Calculated properties

DFT (r2SCAN) predicts that a neutral O vacancy (2-fold site) in K2MoO3S (space group C2/m) (28-atom cell, from the pure elements) has an energy of formation of 4.99 eV. PET-MAD-S 1.6 (machine-learned potential) predicts that a neutral La-on-Pt antisite (site 1 of 3) in La2Pt4SnSi3 (space group P-4m2) (30-atom cell, from the pure elements) has an energy of formation of 2.68 eV. r2SCAN+D3(BJ)-ATM predicts that Rb$_2$TiCl$_4$Br$_2$ (space group I4/mmm) (remark: doubtful) has a hole effective mass (harmonic mean over directions) of 1.284 m0. r2SCAN+SOC predicts that a neutral Li antisite on the Bi site in LiSn$_2$BiSe$_4$ (space group P2/m) (32-atom cell, from the pure elements) (remark: doubtful: it includes the strain energy of another functional's geometry) has an energy of formation of -1.49 eV. HLE17 gives Pd$_2$Pt$_5$Au$_3$Ag (space group Cm) a density of states within about 0.4 eV of the Fermi energy of 0.972 states/eV per atom. HSE12s gives Hf substituting for Au in A15 Ti$_3$Au (1 in 8) a density of states within about 0.4 eV of the Fermi energy of 0.785 states/eV per atom. r2SCAN+rVV10+SOC gives HfSn3S5Se3 (space group Pm) a computed minimum direct band gap of 1.056 eV. hybrid DFT (HSE06) predicts that the (11-20) surface of HgZn$_2$Se$_2$Te (space group P3m1) (4.2 Å film) has an E$_{vac}$ − E$_{VBM}$ of 6.08 eV. DFT-PBEsol predicts that a neutral Ge vacancy defect (site 5 of 12) in ordered Sn$_{0.0625}$Ge$_{0.75}$Si$_{0.1875}$ (space group P3m1) (64-atom cell, from the pure elements) (remark: doubtful) has an energy of formation of 2.14 eV. v2-sregTM gives a (101) film of BaMg (about 12 Å thick, with Ca for the outermost Ba) a vacuum work function of 3.01 eV. DFT-PBEsol gives Ti substituting for Nb in Nb$_2$Rh$_9$Zn (space group P4/mmm) (25% Ti) a density of states within about 0.4 eV of the Fermi energy of 0.865 states/eV per atom. hybrid DFT (HSE06) gives CuPtSb (space group Cmce) a computed bandgap energy of 0.00 eV. LAK gives a neutral Pb vacancy defect in Zr$_5$Pb$_3$O (space group P6$_3$/mcm) (36-atom cell, from the pure elements) (remark: doubtful: it includes the strain energy of another functional's geometry) an energy of formation of 1.85 eV. optB88-vdW predicts that RuCu2Al6 (space group P-3m1) (remark: doubtful) has a density of states within about 0.2 eV of the Fermi energy of 0.379 states/eV per atom. r2SCAN+D3(BJ) predicts that Al$_2$Te$_2$BrI (space group Cm) has a lattice parameter along the a axis of 15.49 Å, a lattice parameter b of 4.108 Å and a unit-cell parameter c of 7.334 Å. HSE03 predicts that a neutral Sb vacancy defect in CaPt$_7$Sb$_2$P$_2$ (space group I4/mmm) (24-atom cell) (remark: doubtful: the average over energy may be far from the value at the Fermi level itself, and can even change the other way) has a density of states within about 0.4 eV of the Fermi energy of 0.315 states/eV per atom. optB86b-vdW gives Bi substituting for Te in ordered ZnSe$_{0.75}$Te$_{0.25}$ (space group Pmm2) (1 in 4) a computed maximum bandgap in the neighbourhood of the Fermi energy of 0.561 eV and a computed HOMO-LUMO gap of 0.000 eV. DFT-PBEsol gives a neutral Ta vacancy defect (site 3 of 3) in Ta$_3$W$_2$N$_5$ (space group Amm2) (50-atom cell, from the pure elements) an energy of formation of 1.19 eV. DFT-PBEsol gives the (110) surface of Zr$_4$MnRh$_3$ (space group P4/mmm) (6.8 Å film) a vacuum work function of 4.02 eV. r2SCAN+D3(BJ) predicts that a neutral Cl vacancy defect in ZrCl$_2$I$_2$ (space group P2/c) (30-atom cell) has a mean outward displacement of first-shell atoms from the defect site of 0.244 Å and a maximum host-atom displacement of 0.263 Å. hybrid DFT (HSE06) predicts that a neutral As antisite on the Sb site in InGa$_3$As$_2$Sb$_2$ (space group Cmm2) (32-atom cell, from the pure elements) (remark: doubtful: it includes the strain energy of another functional's geometry) has an energy of formation of -0.42 eV. DFT (r2SCAN) gives a neutral Mg vacancy defect (6-fold site) in SrMg$_5$Bi$_4$ (space group P-3m1) (40-atom cell) a mean outward displacement of first-shell atoms from the defect site of 0.037 Å and a maximum host-atom displacement of 0.097 Å. hybrid DFT (HSE06) gives Rb4RhO4 (space group C2/m) a magnetization M of 0.33 μB per atom. DFT-PBEsol predicts that Al$_3$In$_3$PAs$_5$ (space group P1) has a ΔH$_f$ of -0.31 eV atom⁻¹. r2SCAN+D3(BJ)-ATM+SOC gives a neutral Cu vacancy defect (site 1 of 4) in Au$_5$Cu$_7$ (space group C2/m) (36-atom cell) a density of states within about 0.4 eV of the Fermi energy of 0.295 states/eV per atom. DFT (r2SCAN) predicts that Sb substituting for Pt in Sr$_3$ZnPtO$_6$ (space group R-3c) (1 in 4) has a computed maximum bandgap in the neighbourhood of the Fermi energy of 2.711 eV and a computed HOMO-LUMO gap of 0.000 eV. hybrid DFT (HSE06) predicts that Li substituting for Pd in TaPd (space group P4/nmm) (1 in 16) has a density of states within about 0.4 eV of the Fermi energy of 0.417 states/eV per atom. DFT-PBEsol predicts that a slab model of the (010) surface of MgLa$_2$IrO$_6$ (about 8 Å thick) (remark: doubtful) has a density of states within about 0.2 eV of the Fermi energy of 0.368 states/eV per atom and a spin polarization around the Fermi energy of -69.19 %. hybrid DFT (HSE06) gives NaCuTiF$_6$ (space group P312) a density ρ of 3.622 g/cm3, a mean nearest-neighbour (NN) spacing of 1.967 Å, a lattice parameter along the a axis of 5.314 Å, a unit-cell parameter c of 4.656 Å, an average distance from Na to its 6 nearest neighbors of 2.292 Å and an average distance from Cu to its 6 nearest neighbors of 2.253 Å. DFT (r2SCAN) gives FeIn$_3$ (space group P4$_2$/mnm) an average volume per atom of 20.9 Å³/atom. DFT-PBEsol predicts that a neutral S self-interstitial (S_{i}) in rhombohedral SrCaY4S8 (space group R3m, #160) (28-site supercell, all Δμ = 0 relative to the elemental phases) has an energy of formation of 0.24 eV. hybrid DFT (HSE06) gives Be substituting for Ga (site 2 of 2) in monoclinic Ga2S3 (space group Cc) (1 in 12) (remark: doubtful) a net spin magnetisation per cell of 1 μ_B.